First-principles data

amorphous InGaZnO4 of low density (5.53 g/cm³), In atom (neighbours O at 2.10, 2.11, 2.11, 2.15 and 2.23 Å; nearest metal Zn at 3.03 Å; 5.03 Å from the defect) at an O vacancy (charge +1; the missing O was bonded to 3 In and 1 Ga; nearest metals In at 1.8 Å, Ga at 2.0 Å, In at 2.5 Å, In at 2.6 Å and Zn at 3.2 Å); HSE06 on r2SCAN geometries (remark: not checked against measurements; a learned potential made the glass; this method's Ga and In couplings were 30 to 70% too small in two measured radicals; the isotropic part lacks core polarization; this form is never the stable one in HSE06); a_iso(¹¹⁵In) 136 MHz; principal ¹¹⁵In hyperfine coupling constant of least magnitude 133 MHz; second-strongest principal hyperfine coupling to the indium-115 nucleus 133 MHz; ¹¹⁵In hyperfine interaction along the principal axis of strongest coupling 143 MHz